rev-vdW-DF2 gives the reaction CH3C(O)CHC(CH2)O* → CH2C(O)CHC(CH2)O* + H* on Ir(100) a C-H distance in the transition state (breaking bond) of 1.30 Å, a magnitude of the transition state's imaginary frequency (rigid slab) of 310 cm-1, a net Bader charge on the adsorbate in the transition state of -0.78 e and a zero-point correction to the forward barrier of -0.12 eV.